When tetragonal yttrium zinc silicide (Y3Zn2Si) [P4/mmm] (on the lattice of Y3Zn2Ga) is calculated with DFT (PBEsol) (remark: without LO-TO splitting), the highest zone-center phonon frequency is 250 cm⁻¹.